First-principles data

When Fe2Ni (P-3m1) is calculated with GGA-PBEsol, the mean density of states in a window of roughly ±0.2 eV centred on E_F is 0.959 states/eV per atom, the average Fermi velocity is 3.024 10⁵ m/s, the spin polarization P close to the Fermi level is -50.55 % and the largest local spin magnetic moment μ_spin is 2.520 μB.